Within r2SCAN meta-GGA, NiCuSi in P21/m is found to have an absorption of a small sphere in water (400 to 700 nm) of 20 μm²/μm³ and an absorption of a small sphere in water (700 to 1350 nm) of 4.4 μm²/μm³.